{"formula": "elementary step SiH3N(CH3)2* → N(CH3)2* + SiH3* on NiSi(111) (Ni/Si termination) precovered with 8.6 CO per nm²", "case": "1.16 nm² cell", "xc": "RPBE//rev-vdW-DF2", "remark": "the surface itself rearranges; the layer rearranges into a higher form than its reference, and a lower one may exist; only an estimate, as no saddle converged", "transition-state energy referenced to the vapor-phase reactant [eV]": 4.07}
{"formula": "Y/Mo co-substituted Pca2₁ Hf0.5Zr0.5O2 (Y on 12.5% of cation sites, Mo on 6.25% of cation sites)", "case": "stress-free, one quasi-random Hf13Zr13Y4Mo2O64 cell, single domain, axis 1 the long one and 3 along the polarization as counted from fluorite", "xc": "r²SCAN", "remark": "not checked against measurements", "elastic tensor component C44 [GPa]": 79, "elastic tensor component C55 [GPa]": 63, "elastic tensor component C66 [GPa]": 103}
{"formula": "single Pt atom adsorbed on the Ir(111) surface at a biaxial tensile strain of 1.5%", "xc": "transition-state theory on PBEsol with r²SCAN+rVV10's prefactor", "remark": "not checked against measurements", "adatom hop rate per path along the easy diffusion direction at 25 °C [s⁻¹]": 8.2e+07, "adatom hop rate per path along the easy diffusion direction at 100 °C [s⁻¹]": 6e+08, "adatom hop rate per path along the easy diffusion direction at 250 °C [s⁻¹]": 5.8e+09, "adatom hop rate per path along the easy diffusion direction at 400 °C [s⁻¹]": 2e+10}
{"formula": "pristine (010) facet of β-phase Ga2O3", "case": "Cl atom (bonded to Hf; Cl-Hf 2.31 Å) of intact adsorbed HfCl4, coverage 0.73 per nm²", "xc": "r²SCAN ΔSCF on r²SCAN+rVV10 geometries", "remark": "not checked against measurements; the surface is metastable, as it has a lower form; at best metastable, as a reacted form is lower; a bond of the surface opens", "EB(Cl 2p3/2) − EB(Cl 2p3/2, Cl bonded to Hf in HfCl4 gas) [eV]": -1.57, "initial-state contribution to the chlorine 2p3/2 chemical shift from chlorine bonded to hafnium in HfCl4 vapour [eV]": -0.34, "Cl 2p3/2 BE shift due to final-state effects, referenced to Cl bound to Hf in HfCl4 vapor [eV]": -1.23}
{"formula": "pristine (0001) facet of β-phase Si3N4", "case": "O atom (bonded to C, and to Si of the surface; one of 2 alike) of intact adsorbed CoCp(CO)2, coverage 0.67 per nm²", "xc": "r²SCAN+rVV10", "remark": "the surface is metastable, as it has a lower form", "bond length d(O-C) [Å]": 1.37, "O(adsorbate)-Si(surface) bond distance [Å]": 1.69, "perpendicular height above the outermost heavy atom of the adsorbate-free substrate [Å]": 1.1}
{"formula": "InP (indium monophosphide)", "sg": "No. 216", "case": "interstitial Cu atom at the P-type core of a perfect 60-degree dislocation, Burgers vector 1/2⟨110⟩, line along ⟨110⟩, glide plane (111), core structure: glide set, with a 5/7 ring and a single period, one defect per 16.7 Å of line", "xc": "HSE06 on r²SCAN geometries", "remark": "the same calculation in r2SCAN missed its lab check in Si; includes the potential of a charged line, which depends on the cell", "Eb to the dislocation (q = +1, Eb > 0 attractive) [eV]": 1.40}
{"formula": "rock salt lead sulphide", "case": "barium-for-lead substitution", "xc": "r²SCAN+rVV10 with HSE06 band edges", "remark": "this method missed its lab check", "sole stable charge state [e]": 0.00}
{"formula": "amorphous indium gallium oxide with an atomic In:Ga ratio of 1:2", "case": "O atom (neighbours Ga at 1.88 Å (which has 5 O), In at 2.06 Å (6 O), In at 2.17 Å (6 O); 3.12 Å from the defect) at an O vacancy (charge 0; the missing O was bonded to 3 Ga; nearest metals Ga at 1.5 Å, Ga at 1.5 Å, Ga at 2.4 Å, Ga at 3.0 Å and Ga at 3.0 Å)", "xc": "HSE06 on r²SCAN geometries", "remark": "such values missed their lab check; a learned potential made the glass", "C_Q (e²qQ/h) of ¹⁷O [MHz]": 3.55, "asymmetry parameter of the nuclear quadrupole interaction": 0.40}
{"formula": "HfSiO4", "sg": "I41/amd", "case": "F on O's site, net spin 1 μB at charge 0 and 0 μB at charge -1", "xc": "HISS", "remark": "one charge is never the lowest (negative U); such values missed their lab check", "0 K emission peak width (FWHM) for capture of a VBM hole by the -1 charge state [eV]": 0.78}
{"formula": "amorphous indium gallium zinc oxide with an atomic ratio of In:Ga:Zn = 1:3:6", "case": "O atom (bonded to 1 Ga and 2 Zn at 1.85 to 1.96 Å), defect-free, quenched sample 5", "xc": "r²SCAN with semicore states", "remark": "such values missed their lab check; a learned potential made the glass", "C_Q (e²qQ/h) of ¹⁷O [MHz]": 4.78}
{"formula": "TiTaN2", "sg": "I41/amd", "case": "Bi migration by the vacancy mechanism, an ordered alloy, on N's site, paired with a vacancy of N", "xc": "PBEsol on r²SCAN geometries", "remark": "the same calculation in r2SCAN missed its lab check", "activation energy of diffusion at a fixed vacancy concentration [eV]": 1.55}
{"formula": "Si₂=N• dangling bond with added F near the polar-face Si3N4/GaN interface", "case": "1.8 Å into the amorphous Si3N4 from interface 2, the N face, (000-1), of GaN against Si3N4", "xc": "r²SCAN", "remark": "one site in one model; the site was built around H, so may be tight; a lower structure may be missing; the passivant doesn't stay bonded at the defect; the defect moves or rebonds away from this site; not checked against measurements", "defect passivation energy with a reservoir of F2 molecules and a mid-gap Fermi level in GaN (negative for an exothermic reaction) [eV]": -2.64, "defect passivation reaction energy from HF evolving 1/2 H2, exothermic negative, EF at midgap of GaN [eV]": 0.18}
{"formula": "post-reaction complex of the gas-phase protolysis Al(CH3)2Cl + HBr → Al(CH3)2Br + HCl", "case": "singlet", "xc": "ωB97X-D3(BJ)", "H–Cl distance (bond formed in the reaction) [Å]": 1.29, "hydrogen-chlorine bond order from Mayer analysis for the bond that the reaction forms": 0.92}
{"formula": "amorphous In-Ga oxide (In:Ga = 1:5)", "case": "O atom (bonded to 3 Ga; 3.85 Å from the defect) at interstitial H (charge -1; as a hydroxyl; nearest metals Ga at 2.3 Å, Ga at 2.7 Å, Ga at 2.7 Å, Ga at 2.7 Å and In at 2.8 Å)", "xc": "r²SCAN", "remark": "such values missed their lab check; a learned potential made the glass; metals trap two of the electrons, and in HSE06 such forms are almost never as stable as charge +1; includes a lasting rearrangement of the glass", "C_Q (e²qQ/h) of ¹⁷O [MHz]": 4.44, "asymmetry parameter of the nuclear quadrupole interaction": 0.88}
{"formula": "reaction Zr(CH3)2Cp2* + H* → Zr(CH3)2(Cp)* + CpH* on Si-terminated ZrSi2(021) (axes c < a < b)", "xc": "rev-vdW-DF2", "remark": "the saddle is only one stage's, and another may be higher; a much lower path may exist; DFT didn't follow the whole path", "Zr-C bond length in the transition state (breaking bond) [Å]": 2.49, "d(C–H) at the transition state for the incipient bond [Å]": 1.64, "magnitude of the imaginary vibrational wavenumber at the saddle point, slab kept rigid [cm⁻¹]": 579, "q_Bader(ads) at the TS [e]": -1.39, "zero-point energy correction to the forward activation energy [eV]": -0.18}
{"formula": "H2O2-mediated oxidation of the Si–Si bond of SiF3-Si(GeH3)3 (a molecular model of SiGe) in water", "case": "3 further explicit waters, etchant at 1 mol/L, multistep oxidation", "xc": "PBE0-D3(BJ)/SMD//B3LYP-D4", "remark": "this method missed its lab check", "Δ‡G at 25 °C (greatest increase from the reactants or any preceding local minimum) [kJ mol⁻¹]": 50.5, "log10(k_Eyring/s⁻¹) per bond at 25 °C with 1 mol/L etchant": 3.9}